First-principles data

Compound, Symmetry, Case, Functional, Result
Y3ZnN, Pm-3m, -, PBEsol, shear modulus 63 GPa; Young modulus 153 GPa
IrS4, P21/m, -, r2SCAN+rVV10, total magnetic moment per atom 0.0 μB/atom
GdCrTeO6, P-31c, -, r2SCAN, maximum local magnetic moment 6.88 μB; magnetization 0.00 T; energy advantage of parallel spin alignment over the best alternative arrangement -5 meV per magnetic atom
Cs2MgBr4, I4/mmm, -, r2SCAN+rVV10, V/N 36 Å^3/atom
Y24Al7ReO48, P1, -, r2SCAN, shear modulus 67 GPa; Young modulus 175 GPa
BaAs3, C2/m, -, r2SCAN+rVV10, E_form -0.8 eV per atom
CuIn3, P21/m, (10-2) facet, r2SCAN, γ_surf 0.5 J m⁻²
ZrTi5N4, C2/m, interstitial S, revTPSS, S binding energy (one added atom) 1.34 eV; relaxation volume of one S interstitial 12.2 Å^3; S-induced change in net cell magnetic moment (one atom added) 0.00 μB